Relaxed structures from a DFT study of interstitial O near the interface of SiO2 on the polar faces of 4H-SiC

They can include metastable forms and reference structures, such as a clean host or a free molecule. Learned potentials proposed many of the starting structures, and made any amorphous part.

A periodic cell (C91H8O64Si120), relaxed in HSE06:
283
Lattice="11.0972 0 0 -0.4268 11.089 0 -0.8096 0.6209 25.9901" pbc="T T T"
C 4.052 4.604 0.528
C 8.288 9.014 0.628
C 8.002 1.048 0.712
C 4.951 1.625 0.68
C 0.969 5.306 0.736
C 6.138 6.84 0.721
C 3.166 7.61 0.65
C 10.883 0.145 0.786
C 1.901 2.382 0.794
C 7.045 3.889 0.794
C 9.191 6.091 0.827
C 0.2 8.294 0.81
C 5.32 9.806 0.778
C 2.342 10.554 0.794
C 10.02 3.089 0.852
Si 2.752 5.838 1.191
Si 7.062 10.317 1.229
Si 3.639 2.883 1.268
Si 5.732 5.109 1.314
Si 7.849 7.322 1.349
Si 4.876 8.077 1.342
Si 9.992 9.505 1.338
Si 1.49 0.665 1.419
Si 6.623 2.169 1.354
Si 0.621 3.59 1.417
Si 8.742 4.342 1.416
Si 1.905 8.813 1.367
Si 4.059 11.033 1.386
Si 9.649 1.384 1.516
Si -0.218 6.596 1.456
C 2.758 5.836 3.139
C 6.614 2.147 3.24
C 3.633 2.89 3.187
C 5.733 5.103 3.21
C 7.877 7.324 3.231
C 4.883 8.069 3.224
C 1.914 8.801 3.248
C 10.004 9.524 3.236
C 7.051 10.309 3.167
C 1.485 0.666 3.286
C 9.615 1.391 3.346
C 0.633 3.611 3.288
C 8.741 4.369 3.282
C -0.211 6.575 3.304
C 4.051 11.029 3.258
Si 2.355 4.121 3.841
Si 4.455 6.337 3.832
Si 6.598 8.575 3.832
Si 6.191 0.423 3.859
Si 3.202 1.172 3.876
Si 0.223 1.895 3.935
Si 8.311 2.637 3.899
Si 5.324 3.379 3.854
Si 10.454 4.848 3.906
Si 7.441 5.599 3.863
Si 1.507 7.069 3.865
Si 9.587 7.81 3.883
Si 3.616 9.303 3.877
Si 0.623 10.021 3.883
Si 8.735 10.749 3.892
C 2.354 4.121 5.746
C 4.46 6.34 5.733
C 6.596 8.566 5.732
C 6.182 0.412 5.752
C 3.195 1.167 5.772
C 0.21 1.895 5.804
C 8.305 2.631 5.776
C 5.324 3.375 5.751
C 10.45 4.848 5.779
C 7.447 5.597 5.751
C 1.502 7.069 5.755
C 9.59 7.808 5.766
C 3.614 9.3 5.767
C 0.625 10.024 5.776
C 8.731 10.751 5.774
Si 1.489 0.663 6.408
Si 9.586 1.391 6.386
Si 6.595 2.133 6.381
Si 3.623 2.888 6.395
Si 0.648 3.627 6.388
Si 8.734 4.361 6.377
Si 5.736 5.108 6.364
Si 2.771 5.841 6.39
Si -0.21 6.578 6.373
Si 7.87 7.329 6.362
Si 4.892 8.064 6.373
Si 1.913 8.795 6.393
Si 10.015 9.529 6.399
Si 7.024 10.275 6.396
Si 4.048 11.022 6.394
C 5.731 5.109 8.245
C -0.208 6.581 8.246
C 7.867 7.332 8.236
C 1.485 0.666 8.294
C 9.581 1.387 8.257
C 6.587 2.122 8.261
C 3.62 2.882 8.29
C 0.65 3.626 8.262
C 8.735 4.355 8.252
C 2.765 5.839 8.284
C 4.893 8.061 8.266
C 1.912 8.795 8.28
C 10.016 9.533 8.281
C 7.02 10.277 8.286
C 4.042 11.018 8.288
Si 10.044 3.102 8.849
Si 6.995 3.854 8.836
Si 9.167 6.113 8.825
Si 7.879 0.914 8.917
Si 4.888 1.648 8.943
Si 1.915 2.398 8.926
Si 4.039 4.605 8.921
Si 1.057 5.345 8.912
Si 6.169 6.828 8.889
Si 3.194 7.563 8.917
Si 0.202 8.299 8.902
Si 8.301 9.043 8.903
Si 5.315 9.78 8.923
Si 2.338 10.52 8.916
Si -0.66 11.263 8.908
C 10.054 3.088 10.707
C 6.984 3.843 10.685
C 9.164 6.117 10.67
C 7.88 0.918 10.824
C 1.91 2.406 10.828
C 4.04 4.605 10.824
C 1.053 5.339 10.818
C 6.168 6.826 10.783
C 3.196 7.564 10.82
C 0.196 8.291 10.789
C 8.297 9.041 10.795
C 5.312 9.779 10.825
C 2.33 10.52 10.802
C -0.667 11.27 10.797
C 4.882 1.646 10.869
Si 8.734 4.35 11.09
Si 1.474 0.671 11.404
Si 5.773 5.088 11.388
Si -0.256 6.557 11.396
Si 7.884 7.295 11.386
Si 1.899 8.795 11.416
Si 10.015 9.538 11.393
Si 7.022 10.275 11.439
Si 9.588 1.42 11.453
Si 6.607 2.159 11.452
Si 3.602 2.897 11.5
Si 0.605 3.617 11.454
Si 2.766 5.839 11.453
Si 4.903 8.055 11.463
Si 4.024 10.993 11.48
C 8.738 4.332 12.812
C 1.475 0.672 13.258
C 5.817 5.076 13.267
C -0.286 6.525 13.294
C 7.901 7.262 13.279
C 1.877 8.79 13.288
C 10.015 9.551 13.261
C 7.019 10.273 13.326
C 9.581 1.445 13.426
C 6.62 2.171 13.382
C 0.561 3.62 13.402
C 2.782 5.852 13.355
C 4.918 8.048 13.402
C 4.018 10.973 13.4
C 3.58 2.917 13.459
Si 10.193 4.785 13.84
Si 7.638 5.429 13.789
Si 9.595 7.808 13.843
Si 8.355 2.875 13.871
Si 4.552 6.291 13.919
Si 1.42 7.066 13.891
Si 0.617 10.04 13.877
Si 8.728 10.766 13.929
Si 6.167 0.422 13.965
Si 3.159 1.141 13.956
Si 0.222 1.867 13.985
Si 5.347 3.409 13.958
Si 2.24 4.191 14.039
Si 6.663 8.519 13.956
Si 3.554 9.206 14.031
C 8.72 4.4 15.129
H 1.26 7.139 15.338
O 4.779 6.152 15.547
O 9.536 7.935 15.473
O 0.666 10.208 15.519
O 6.053 0.427 15.58
O 2.946 1.022 15.584
O 0.421 1.653 15.643
O 5.505 3.623 15.587
O 6.987 8.551 15.585
O 3.324 8.921 15.646
O 8.732 10.499 15.558
O 1.968 4.48 15.652
Si 8.481 8.989 16.124
Si 1.521 0.539 16.207
H 8.704 4.44 16.214
Si 5.162 4.903 16.516
Si 6.191 0.742 17.145
H 10.374 1.762 17.071
Si 2.373 5.122 17.093
O 2.426 6.736 17.088
Si 3.06 8.232 17.106
O 7.426 1.759 17.324
O 3.852 4.551 17.391
O 4.857 1.469 17.722
O 6.235 5.271 17.657
O 8.728 8.923 17.692
O 4.507 8.18 17.808
O 1.209 11.49 17.805
O 9.997 1.547 17.932
O 6.024 10.404 17.875
O 2.054 9.088 18.04
O 1.478 4.579 18.327
Si 8.586 2.151 18.377
O 8.677 3.773 18.49
O 8.907 6.455 18.709
Si 5.545 9.066 18.656
Si 8.361 7.966 18.937
Si 1.446 10.306 18.913
Si 4.505 2.21 19.123
O 6.753 8.074 19.056
Si 5.83 5.029 19.248
O 2.941 2.587 19.261
O 5.424 3.481 19.414
Si 8.646 5.05 19.484
Si 1.838 3.689 19.649
O 0.029 10.002 19.606
H 4.785 5.934 19.717
O 8.166 1.473 19.78
O 4.83 9.549 20.008
O 7.173 5.21 20.131
O 2.466 10.642 20.144
O 0.479 2.989 20.185
O 4.916 1.149 20.256
O 9.042 8.549 20.263
O 9.719 4.804 20.658
Si 4.008 10.762 20.662
Si 10.077 9.665 20.787
O 2.394 4.618 20.884
Si 8.641 1.127 21.279
Si -0.564 3.56 21.301
O 9.219 10.946 21.259
O 9.515 2.409 21.784
O 1.054 6.671 21.778
O -0.198 9.009 22.02
O 7.28 0.896 22.147
Si 1.616 5.205 22.185
O 4.426 10.709 22.224
O 0.363 4.194 22.486
Si 0.192 7.637 22.748
Si 5.61 11.457 23.058
O 9.961 6.81 23.206
O 2.479 5.416 23.539
O 5.305 1.48 23.959
O 8.739 9.64 24.008
O 1.109 7.911 24.059
O 8.617 11.082 24.078
O 4.11 3.632 24.225
O 8.758 4.559 24.176
O 6.159 10.455 24.186
O 5.023 5.894 24.344
O 6.596 8.032 24.274
O 3.874 8.084 24.278
O 2.68 1.534 24.391
O 10.01 2.324 24.45
O 2.393 10.074 24.371
O 0.045 11.273 24.378
Si 9.588 5.939 24.499
Si 3.631 5.088 24.628
Si 4.121 2.155 24.792
Si 2.409 8.52 24.791
Si 7.263 9.441 24.755
Si 10.2 0.799 24.933
Si 5.234 7.406 24.851
Si 1.547 11.295 24.947
Si 8.84 3.23 25.115
O 7.561 2.149 25.339
O -0.109 5.672 25.317
O 8.607 6.866 25.399
H 1.014 3.017 25.69
H 6.267 4.51 25.689
H -0.619 8.856 25.706
H 4.457 10.431 25.676

A periodic cell (C91H8O64Si120), relaxed in HSE06:
283
Lattice="11.0972 0 0 -0.4268 11.089 0 -0.8096 0.6209 25.9901" pbc="T T T"
C 4.067 4.597 0.527
C 3.188 7.593 0.648
C 7.971 1.055 0.743
C 4.925 1.603 0.667
C 0.992 5.266 0.734
C 6.185 6.852 0.685
C 8.466 9.141 0.722
C 1.906 2.353 0.801
C 10.033 3.01 0.793
C 7.042 3.873 0.791
C 9.224 6.029 0.77
C 5.35 9.798 0.761
C 2.325 10.521 0.806
C 10.888 0.103 0.934
C 0.218 8.27 0.881
Si 2.769 5.821 1.194
Si 7.922 7.321 1.25
Si 7.075 10.346 1.241
Si 3.641 2.873 1.27
Si 5.754 5.116 1.297
Si 4.907 8.068 1.323
Si 6.593 2.163 1.367
Si 0.621 3.551 1.404
Si 8.754 4.293 1.389
Si -0.201 6.55 1.448
Si 1.932 8.782 1.395
Si 4.057 11.01 1.371
Si 1.504 0.648 1.454
Si 9.637 1.362 1.556
Si 10.097 9.494 1.572
C 2.769 5.824 3.141
C 3.641 2.883 3.188
C 5.747 5.104 3.196
C 7.918 7.333 3.172
C 4.906 8.059 3.211
C 7.073 10.299 3.174
C 1.504 0.655 3.318
C 6.605 2.14 3.25
C 0.636 3.589 3.281
C 8.755 4.343 3.262
C -0.201 6.547 3.302
C 1.935 8.784 3.274
C 4.061 11.013 3.251
C 9.613 1.383 3.377
C 10.05 9.509 3.385
Si 2.359 4.109 3.84
Si 7.462 5.597 3.829
Si 4.469 6.33 3.827
Si 6.622 8.56 3.816
Si 6.196 0.412 3.863
Si 3.22 1.165 3.887
Si 8.306 2.629 3.91
Si 5.329 3.38 3.857
Si 10.463 4.824 3.905
Si 1.518 7.05 3.874
Si 9.608 7.777 3.916
Si 3.639 9.287 3.883
Si 0.672 10.015 3.95
Si 8.744 10.744 3.937
Si 0.232 1.883 3.953
C 2.359 4.112 5.746
C 7.46 5.595 5.728
C 4.469 6.334 5.729
C 6.613 8.554 5.723
C 6.191 0.403 5.755
C 3.21 1.161 5.781
C 0.218 1.884 5.818
C 8.308 2.626 5.783
C 5.33 3.373 5.752
C 10.458 4.834 5.779
C 1.509 7.058 5.763
C 9.6 7.787 5.788
C 3.631 9.291 5.772
C 0.652 10.019 5.821
C 8.737 10.745 5.804
Si 1.505 0.661 6.43
Si 9.591 1.389 6.402
Si 6.599 2.127 6.385
Si 3.632 2.884 6.401
Si 0.656 3.618 6.396
Si 8.739 4.356 6.376
Si 5.747 5.106 6.359
Si 2.78 5.831 6.393
Si -0.2 6.561 6.386
Si 7.878 7.317 6.368
Si 4.907 8.055 6.374
Si 1.933 8.781 6.412
Si 10.028 9.518 6.416
Si 7.029 10.264 6.405
Si 4.059 11.013 6.403
C 5.739 5.106 8.241
C 7.87 7.325 8.239
C 1.492 0.665 8.308
C 9.586 1.385 8.266
C 6.589 2.117 8.263
C 3.626 2.879 8.293
C 0.656 3.622 8.267
C 8.739 4.353 8.25
C 2.772 5.833 8.286
C -0.2 6.573 8.255
C 4.901 8.055 8.266
C 1.923 8.786 8.293
C 10.022 9.526 8.292
C 7.022 10.27 8.291
C 4.048 11.012 8.294
Si 7 3.851 8.837
Si 9.171 6.109 8.83
Si 7.881 0.91 8.921
Si 4.892 1.644 8.949
Si 1.921 2.397 8.936
Si 10.049 3.101 8.854
Si 4.046 4.601 8.924
Si 1.064 5.34 8.92
Si 6.175 6.824 8.894
Si 3.203 7.556 8.925
Si 0.209 8.292 8.91
Si 8.305 9.037 8.909
Si 5.318 9.774 8.929
Si 2.344 10.515 8.925
Si -0.655 11.26 8.916
C 10.055 3.089 10.71
C 6.985 3.842 10.684
C 9.166 6.116 10.674
C 7.88 0.917 10.825
C 1.912 2.406 10.834
C 4.043 4.603 10.826
C 1.056 5.338 10.823
C 6.17 6.824 10.786
C 3.199 7.56 10.823
C 0.197 8.289 10.793
C 8.297 9.039 10.797
C 5.311 9.777 10.828
C 2.332 10.518 10.806
C -0.666 11.269 10.8
C 4.883 1.645 10.871
Si 8.734 4.35 11.093
Si 1.475 0.67 11.409
Si 5.775 5.088 11.392
Si -0.256 6.556 11.402
Si 7.885 7.293 11.392
Si 1.9 8.792 11.418
Si 10.014 9.536 11.396
Si 7.022 10.274 11.441
Si 9.588 1.421 11.454
Si 6.608 2.16 11.454
Si 3.603 2.896 11.508
Si 0.605 3.617 11.46
Si 2.768 5.837 11.458
Si 4.904 8.055 11.469
Si 4.023 10.992 11.485
C 8.736 4.334 12.814
C 1.471 0.673 13.259
C 5.815 5.078 13.267
C -0.29 6.527 13.299
C 7.897 7.264 13.284
C 1.873 8.791 13.285
C 10.01 9.551 13.258
C 7.016 10.276 13.322
C 9.577 1.449 13.42
C 6.618 2.175 13.38
C 0.559 3.621 13.403
C 2.781 5.854 13.356
C 4.915 8.052 13.404
C 4.014 10.976 13.402
C 3.578 2.916 13.467
Si 10.19 4.787 13.843
Si 7.636 5.431 13.792
Si 8.353 2.877 13.872
Si 4.55 6.295 13.92
Si 1.417 7.068 13.892
Si 9.591 7.811 13.851
Si 0.611 10.04 13.873
Si 8.725 10.771 13.923
Si 6.165 0.426 13.961
Si 3.152 1.14 13.967
Si 0.217 1.868 13.983
Si 5.345 3.413 13.962
Si 2.237 4.193 14.042
Si 6.659 8.524 13.959
Si 3.547 9.211 14.032
C 8.718 4.402 15.13
H 1.255 7.144 15.337
O 4.779 6.162 15.546
O 9.528 7.948 15.479
O 0.645 10.204 15.512
O 8.729 10.515 15.55
O 6.058 0.436 15.572
O 2.924 1.012 15.592
O 0.405 1.654 15.637
O 5.505 3.637 15.587
O 6.983 8.567 15.586
O 3.295 8.939 15.64
O 1.959 4.487 15.65
Si 8.476 9.01 16.127
Si 1.492 0.533 16.21
H 8.701 4.444 16.214
Si 5.157 4.915 16.517
Si 6.188 0.789 17.129
H 10.37 1.792 17.076
Si 2.364 5.138 17.088
O 2.417 6.75 17.075
Si 3.027 8.255 17.104
O 7.431 1.802 17.29
O 3.842 4.565 17.386
O 4.858 1.555 17.66
O 6.229 5.285 17.657
O 8.716 8.978 17.693
O 4.486 8.212 17.778
O 1.136 11.478 17.805
O 9.985 1.6 17.939
O 5.99 10.458 17.883
O 2.009 9.092 18.035
O 1.464 4.605 18.32
Si 8.573 2.218 18.355
O 8.683 3.843 18.452
Si 5.516 9.099 18.634
O 8.891 6.525 18.701
Si 8.34 8.032 18.946
Si 1.358 10.291 18.92
O 6.726 8.112 19.026
Si 4.49 2.253 19.077
O 2.921 2.602 19.222
Si 5.831 5.061 19.253
O 5.392 3.522 19.428
Si 8.654 5.111 19.46
Si 1.828 3.704 19.633
O -0.026 9.961 19.642
H 4.798 5.982 19.718
O 8.109 1.586 19.763
O 4.772 9.553 19.981
O 7.182 5.232 20.125
O 2.408 10.677 20.11
O 4.906 1.153 20.165
O 0.467 3.018 20.177
O 8.971 8.619 20.283
O 9.753 4.881 20.614
Si 3.949 10.788 20.589
O 2.409 4.617 20.87
Si 10.003 9.707 20.874
O 9.311 11.149 21.139
Si 8.631 1.229 21.245
Si -0.57 3.624 21.279
O 1.086 6.689 21.75
O 9.463 2.53 21.776
O -0.158 9.005 22.015
O 7.263 1.006 22.135
O 4.348 10.779 22.149
Si 1.635 5.225 22.163
O 0.374 4.221 22.474
Si 0.194 7.622 22.731
O 8.505 9.477 22.856
Si 5.544 11.514 22.962
O 10.016 6.708 23.19
O 2.491 5.443 23.521
Si 7.392 9.403 23.886
O 5.183 1.424 23.954
O 6.145 10.423 23.972
O 8.934 4.347 24.104
O 1.108 7.866 24.064
O 4.015 3.596 24.221
O 6.629 8.008 24.226
O 5.011 5.894 24.341
O 3.89 8.125 24.27
O 2.513 1.498 24.419
O 9.581 1.761 24.398
O 2.308 10.063 24.361
Si 9.661 5.793 24.459
O -0.176 10.998 24.518
Si 3.621 5.083 24.619
Si 3.997 2.11 24.776
Si 5.255 7.424 24.814
Si 2.402 8.508 24.776
Si 1.393 11.226 24.957
Si 8.779 3.04 25.065
Si 9.509 11.465 25.15
O -0.047 5.6 25.316
O 8.606 6.661 25.336
O 8.234 10.092 25.317
O 7.355 2.203 25.37
H 1.021 2.96 25.697
H 6.253 4.475 25.687
H 4.508 10.426 25.656
H -0.645 8.887 25.779

A periodic cell (C91H8O64Si120, charge -1, net moment 1 μB), relaxed in HSE06:
283
Lattice="11.0972 0 0 -0.4268 11.089 0 -0.8096 0.6209 25.9901" pbc="T T T"
C 4.107 4.598 0.509
C 3.232 7.603 0.645
C 4.968 1.615 0.699
C 1.028 5.273 0.749
C 6.219 6.84 0.698
C 10.907 0.104 0.832
C 8.012 1.034 0.752
C 1.934 2.36 0.798
C 10.064 3.025 0.818
C 7.081 3.867 0.797
C 9.248 6.034 0.821
C 0.241 8.27 0.843
C 5.369 9.802 0.773
C 2.364 10.539 0.791
C 8.352 9.024 0.99
Si 2.807 5.828 1.181
Si 3.669 2.878 1.265
Si 5.785 5.11 1.292
Si 4.943 8.066 1.328
Si 7.088 10.32 1.275
Si 1.51 0.643 1.418
Si 6.64 2.156 1.375
Si 0.653 3.557 1.414
Si 8.788 4.293 1.407
Si 7.913 7.282 1.351
Si 1.954 8.794 1.364
Si 10.066 9.491 1.447
Si 4.084 11.016 1.379
Si 9.679 1.345 1.532
Si -0.173 6.562 1.455
C 2.794 5.823 3.139
C 3.658 2.882 3.189
C 5.766 5.094 3.202
C 4.926 8.055 3.22
C 7.071 10.302 3.217
C 1.514 0.651 3.296
C 6.632 2.135 3.26
C 0.658 3.589 3.291
C 8.774 4.335 3.282
C -0.178 6.55 3.311
C 7.92 7.288 3.255
C 1.952 8.785 3.256
C 10.063 9.507 3.323
C 4.077 11.013 3.26
C 9.639 1.371 3.365
Si 2.379 4.11 3.839
Si 4.489 6.325 3.827
Si 6.636 8.553 3.839
Si 6.208 0.412 3.88
Si 3.227 1.161 3.876
Si 0.249 1.876 3.944
Si 8.334 2.615 3.909
Si 5.346 3.373 3.856
Si 10.481 4.825 3.908
Si 7.473 5.572 3.867
Si 1.539 7.053 3.865
Si 9.623 7.783 3.906
Si 3.652 9.285 3.877
Si 0.672 10.009 3.916
Si 8.765 10.732 3.921
C 2.37 4.111 5.75
C 4.48 6.329 5.735
C 6.618 8.55 5.743
C 6.195 0.403 5.771
C 3.214 1.158 5.777
C 0.228 1.881 5.816
C 8.321 2.616 5.788
C 5.338 3.368 5.756
C 10.468 4.833 5.786
C 7.465 5.577 5.759
C 1.522 7.057 5.762
C 9.611 7.788 5.788
C 3.638 9.288 5.772
C 0.657 10.015 5.804
C 8.749 10.739 5.799
Si 1.51 0.655 6.42
Si 9.602 1.38 6.398
Si 6.607 2.124 6.389
Si 3.638 2.879 6.399
Si 0.665 3.614 6.393
Si 8.75 4.346 6.384
Si 5.752 5.098 6.369
Si 2.789 5.83 6.393
Si -0.191 6.562 6.382
Si 7.888 7.311 6.369
Si 4.912 8.052 6.377
Si 1.938 8.781 6.404
Si 10.037 9.515 6.41
Si 7.038 10.262 6.405
Si 4.062 11.011 6.403
C 7.872 7.321 8.243
C 1.493 0.661 8.306
C 9.588 1.38 8.267
C 6.591 2.116 8.269
C 3.626 2.874 8.296
C 0.658 3.617 8.269
C 8.742 4.347 8.259
C 5.736 5.102 8.252
C 2.773 5.83 8.29
C -0.198 6.57 8.255
C 4.899 8.053 8.272
C 1.922 8.784 8.291
C 10.024 9.524 8.291
C 7.024 10.269 8.295
C 4.046 11.01 8.297
Si 7 3.848 8.842
Si 9.173 6.105 8.83
Si 7.883 0.908 8.921
Si 1.921 2.391 8.936
Si 10.05 3.096 8.855
Si 4.043 4.596 8.929
Si 1.064 5.336 8.92
Si 6.173 6.822 8.896
Si 3.2 7.554 8.926
Si 0.209 8.289 8.908
Si 8.305 9.035 8.906
Si 5.316 9.773 8.93
Si 2.342 10.512 8.926
Si -0.654 11.256 8.915
Si 4.891 1.641 8.952
C 10.05 3.087 10.711
C 6.978 3.841 10.689
C 9.159 6.114 10.675
C 7.873 0.917 10.826
C 1.906 2.401 10.838
C 4.034 4.598 10.833
C 1.049 5.334 10.825
C 6.159 6.825 10.79
C 3.189 7.559 10.826
C 0.191 8.286 10.793
C 8.29 9.037 10.794
C 5.301 9.777 10.83
C 2.323 10.515 10.81
C -0.671 11.267 10.8
C 4.875 1.641 10.879
Si 8.728 4.347 11.093
Si 1.467 0.667 11.414
Si 5.766 5.087 11.395
Si -0.263 6.554 11.401
Si 7.876 7.292 11.389
Si 1.892 8.791 11.425
Si 10.007 9.534 11.391
Si 7.013 10.273 11.434
Si 9.582 1.42 11.453
Si 6.6 2.158 11.458
Si 3.594 2.89 11.518
Si 0.598 3.613 11.462
Si 2.759 5.835 11.459
Si 4.891 8.056 11.474
Si 4.011 10.99 11.494
C 8.724 4.333 12.814
C 1.456 0.668 13.265
C 5.801 5.079 13.269
C -0.304 6.526 13.298
C 7.882 7.263 13.279
C 1.857 8.79 13.294
C 9.994 9.55 13.25
C 7 10.276 13.311
C 9.565 1.45 13.415
C 6.604 2.175 13.387
C 0.546 3.618 13.405
C 2.768 5.853 13.357
C 4.892 8.057 13.413
C 3.993 10.974 13.414
C 3.561 2.91 13.483
Si 10.177 4.786 13.843
Si 7.623 5.431 13.791
Si 9.574 7.812 13.845
Si 8.34 2.877 13.874
Si 4.536 6.298 13.923
Si 1.402 7.066 13.894
Si 6.64 8.525 13.95
Si 0.589 10.037 13.879
Si 8.708 10.774 13.909
Si 6.149 0.42 13.959
Si 3.128 1.131 13.996
Si 0.204 1.863 13.988
Si 5.329 3.414 13.968
Si 2.221 4.194 14.045
Si 3.521 9.213 14.066
C 8.706 4.404 15.129
H 1.236 7.138 15.338
O 4.765 6.176 15.547
O 9.503 7.954 15.47
O 0.6 10.191 15.515
O 8.706 10.524 15.531
O 6.045 0.404 15.567
O 2.88 0.981 15.618
O 0.385 1.645 15.639
O 5.49 3.653 15.589
O 1.932 4.505 15.646
O 6.956 8.572 15.572
O 3.24 8.963 15.677
Si 8.448 9.022 16.108
H 8.688 4.449 16.212
Si 1.443 0.504 16.25
Si 5.133 4.929 16.52
H 10.365 1.812 17.028
Si 6.16 0.802 17.117
Si 2.334 5.166 17.083
O 2.381 6.773 17.074
O 7.424 1.795 17.243
Si 2.928 8.304 17.163
O 3.811 4.588 17.378
O 4.845 1.631 17.582
O 6.202 5.294 17.66
O 8.665 9.007 17.667
O 1.029 11.435 17.841
O 9.978 1.61 17.887
O 4.383 8.281 17.852
O 5.913 10.492 17.915
O 1.857 9.075 18.091
Si 8.566 2.215 18.308
O 1.429 4.63 18.305
O 8.669 3.837 18.406
O 8.796 6.498 18.557
Si 5.461 9.135 18.686
Si 8.305 8.014 18.887
Si 4.455 2.275 19.018
O 6.689 8.143 19.01
Si 1.181 10.269 19.03
O 2.883 2.611 19.158
Si 5.82 5.067 19.259
O 5.345 3.539 19.424
Si 8.642 5.12 19.394
Si 1.807 3.715 19.604
O 8.098 1.582 19.707
H 4.808 6.005 19.736
O -0.15 10.016 19.845
O 4.872 1.138 20.053
O 0.449 3.034 20.149
O 7.188 5.212 20.108
O 4.768 9.577 20.067
O 2.355 10.668 20.116
O 9.053 8.48 20.18
O 9.781 4.948 20.523
Si 3.884 10.824 20.586
O 2.415 4.615 20.836
Si 9.722 9.61 21.141
Si 8.575 1.312 21.22
Si -0.581 3.685 21.231
O 9.175 11.171 21.257
O 9.412 2.626 21.703
O 1.149 6.705 21.772
O 7.18 1.2 22.077
Si 1.67 5.221 22.149
O -0.19 9.008 22.139
O 4.251 10.966 22.148
O 0.371 4.258 22.431
O 8.407 9.142 22.365
Si 0.265 7.628 22.775
Si 5.55 11.567 22.915
O 10.083 6.721 23.237
O 2.575 5.359 23.49
Si 7.591 9.447 23.66
O 6.264 10.362 23.658
O 5.308 1.359 24.093
O 8.899 4.424 24.144
O 1.241 7.855 24.067
O 4.242 3.628 24.258
O 5.088 5.976 24.32
O 6.795 8.109 24.27
O 4.02 8.211 24.293
O 2.652 1.565 24.418
O 9.788 1.976 24.352
O 2.401 10.097 24.368
O -0.004 11.19 24.411
Si 9.682 5.828 24.501
Si 3.732 5.103 24.598
O 8.611 10.358 24.634
Si 4.123 2.143 24.819
Si 5.4 7.502 24.809
Si 2.51 8.544 24.78
Si 1.511 11.296 24.934
Si 9.621 11.579 24.969
Si 8.851 3.087 25.078
O -0.017 5.599 25.336
O 7.494 2.13 25.376
O 8.66 6.718 25.39
H 1.039 2.984 25.695
H 6.304 4.466 25.693
H -0.616 8.863 25.739
H 4.541 10.439 25.667
